## TiPt2Al4 [R-3m], +1.5% biaxial strain in the (11-20) plane
r²SCAN results
c-axis lattice parameter: 21.20 Å
volumetric mass density: 8.089 g cm⁻³
mean nearest-neighbor separation: 2.557 Å
distance from titanium to the closest atom in its first coordination shell: 2.724 Å
maximum first-shell Ti–neighbour separation r_max: 3.048 Å
(11-20) out-of-plane strain: -1.278 %

## NiPd₂Fe [P4/mmm, No. 123]
WC results
density of states N(E) averaged over approximately E_F ± 0.2 eV: 0.805 states/eV per atom
spin polarization P close to the Fermi level: -62.93 %
maximum local spin moment: 3.171 μB

## In₅AlP₄Sb₂ [Pm, No. 6]
HSE06 results
calculated direct band gap: 0.406 eV

## TiNi2Al5 [I4/mmm]
EAM (force field) results
remark: doubtful: it relaxed to a cell whose proportions differ from the given one's by over 8%
G_H: 31.20 GPa
Hill-averaged Young's modulus: 81.72 GPa
elastic tensor component C11: 113.3 GPa
elastic tensor component C12: 63.50 GPa
elastic tensor component C13: 58.14 GPa
elastic tensor component C33: 76.32 GPa

## HfVMo₂N₂ [Amm2, No. 38]
r²SCAN results
calculated E_gap: 0.0 eV

## Hg₃Cd₂Te₅ [R-3m, No. 166]
PET-OMAD-S (machine-learned potential) results
enthalpy of formation: -0.1 eV per atom

## In₂GaSe₂S [P3m1, No. 156], pressure: 1.5 GPa
HLE17 results
calculated direct band gap: 1.030 eV

## C16H11N3 [P-1], at 1 GPa
M08-SO results
calculated direct band gap: 4.751 eV

## Cu2CrGeSe4 [I-42m], +1.5% biaxial strain in the (001) plane
r²SCAN results
density of states N(E) averaged over approximately E_F ± 0.2 eV: 0.282 states/eV per atom
spin polarization P close to the Fermi level: 98.55 %
maximum local spin moment: 3.741 μB

## krypton [Im-3m, No. 229]
GLLB-SC results
calculated direct band gap: 13.09 eV
experiment: Kr (solid, Fm-3m): band gap = 11.7 eV (from Wannier series limit, n=2 and 3 lines, optical exciton series)

## C₅BCl₂MnO₅ [Fdd2, No. 43], pressure: 3 GPa
r2SCAN+rVV10 results
calculated E_gap: 4.0 eV

## PdAu₂ [C2/m, No. 12], -1.2% axial strain in the [010] direction
PBEsol results
density of states N(E) averaged over approximately E_F ± 0.2 eV: 0.371 states/eV per atom
uniaxial normal stress (compression negative): -0.749 GPa

## ZrSeTe [P2₁/m, No. 11]
r2SCAN+D3(BJ) results
atomic volume: 29 A^3/atom

## Y₃Lu₃Zn₂N₂ [R-3m, No. 166]
HSE06 results
enthalpy of formation: -0.9 eV per atom

## C6H14Fe2N4O4S2 [P-1]
LDA+U results
remark: doubtful
hole eff. mass (directional harmonic avg.): 4.870 m_0

## SrNiSb₂O₆ [R3, No. 146]
r²SCAN results
enthalpy of formation: -1.8 eV per atom

## Si₅Ge₄Sn [Imm2, No. 44], pressure: 2 GPa
GFN1-xTB (tight binding) results
remark: doubtful: the gap is so narrow that the bands may be crossed or inverted
calculated direct band gap: 0.090 eV

## TaCoRh₆ [P4/mmm, No. 123]
r²SCAN results
calculated E_gap: 0.0 eV

## CaCuZnGe₂ [I-4m2, No. 119]
HSE12 results
elastic tensor component C33: 150.9 GPa
elastic tensor component C44: 54.79 GPa
Poisson's ratio (Voigt–Reuss–Hill average): 0.228
polycrystalline longitudinal sound velocity: 4.949 km/s
v_t (polycrystal): 2.937 km/s
Θ_D (elastic): 367.3 K

## InCuAl₂O₄ [P-6m2, No. 187]
WC results
atomic volume: 11 A^3/atom

## CoAuCuBi₃ [P-3m1, No. 164], pressure: 3 GPa
mTASK results
density of states N(E) averaged over approximately E_F ± 0.4 eV: 0.524 states/eV per atom

## Sr₂Au₂Bi [P4/mbm, No. 127]
PBEsol results
lowest zone-centre optic mode frequency (negative when imaginary): 34.22 cm-1

## InAlN₂ [Pca2₁, No. 29]
r²SCAN results
atomic volume: 13 A^3/atom

## Cr₆InSi [Pm-3, No. 200], ε_biax = -2% in the (001) plane
r2SCAN+rVV10 results
density of states N(E) averaged over approximately E_F ± 0.2 eV: 0.581 states/eV per atom

## TiFe2Sn [P4/mmm], on the lattice of TiFe2Al
rVV10 results
magnetic moment: 0.0 μB/atom

## C6F6 [P21/c]
TPSSh results
calculated direct band gap: 4.497 eV

## Sn₄As₃P [Pm-3m, No. 221]
r²SCAN results
enthalpy of formation: 0.0 eV per atom

## ZnCuAl₄O₈ [F-43m, No. 216]
AM05 results
density of states N(E) averaged over approximately E_F ± 0.4 eV: 0.259 states/eV per atom
spin polarization P close to the Fermi level: -63.65 %
maximum local spin moment: 0.598 μB

## iron arsenide [I4₁md, No. 109]
PBEsol results
density of states N(E) averaged over approximately E_F ± 0.2 eV: 0.503 states/eV per atom
average Fermi velocity: 3.388 10⁵ m/s
spin polarization P close to the Fermi level: -12.10 %
maximum local spin moment: 1.355 μB
experiment: FeAs (MnP type, Pnma): ordered moment = 0.5 μB (for Fe, double helix magnetic order)

## YFeCo [Imma, No. 74]
PBEsol results
enthalpy of formation: -0.2 eV per atom

## SrFe₂ZrO₆ [P4/mmm, No. 123]
rigid-ion Morse (force field) results
remark: without LO-TO splitting
highest phonon wavenumber at q = 0 (without LO–TO splitting): 885 cm-1

## SrCuO₂ [Cmcm, No. 63], +2% axial strain in the [010] direction
PBEsol results
magnetic moment: 0.0 μB/atom